{"compound": "Ni3Sn2Sb2", "space_group": "C2/m", "system": "(001) surface, 5.1 Å film", "method": "PET-OMat-S (machine-learned potential)", "surface energy per unit area [J/m2]": 0.62}
{"compound": "nickel diarsenide (NiAs2)", "space_group": "Fm-3m, no. 225", "system": "(111) slab, 6.7 Å thin film", "method": "PW91", "remark": "doubtful: it includes the strain energy of another functional's geometry", "surface energy per unit area [J/m2]": 0.57}